Compound, Space group, System, Theory, Density of states within about 0.2 eV of the Fermi energy [states/eV per atom], Average electron speed at the Fermi level [10⁵ m/s]
AuSbSSe, Amm2, at a pressure of 2 GPa, DFT-PBEsol, 0.238, 8.095